| compound | space group | case | theory | remark | principal ²⁷Al hyperfine value (smallest in size) [MHz] | principal ²⁷Al hyperfine value (middle in size) [MHz] | principal ²⁷Al hyperfine value (largest in size) [MHz] |
|---|---|---|---|---|---|---|---|
| wurtzite AlN | P63mc | As on Al's site, charge +1, spin 1/2, about Cs symmetry, nucleus: Al with 4 N at 1.88 to 1.90 Å, 8.01 Å from the atom with the most spin, mean of 2 alike | HSE06 hybrid DFT | this charge is never the stable one; rough, as it's sensitive to the k-mesh; the isotropic part lacks core polarization | 5.51 | 5.52 | 6.36 |
| θ-Al$_2$O$_3$ | - | vacancy–H complex (Vac$_\text{Al}$–H$_\text{i}$), charge -1, spin 1/2, on the Al site with 4 O at a mean 1.77 Å, about Cs symmetry, nucleus: Al with 4 O at 1.73 to 1.79 Å, 3.19 Å from the atom with the most spin | HSE06 hybrid DFT | the isotropic part lacks core polarization | 0.76 | -1.01 | -1.04 |